{"formula": "amorphous mixed oxide of indium, gallium and zinc in the atomic proportions 2:3:1", "case": "O atom (bonded to 2 In and 1 Ga at 1.85 to 2.16 Å), quenched structure 8, no defects", "xc": "HSE06 on r2SCAN geometries", "remark": "such values missed their lab check; a learned potential made the glass", "¹⁷O QCC (C_Q) [MHz]": 5.04}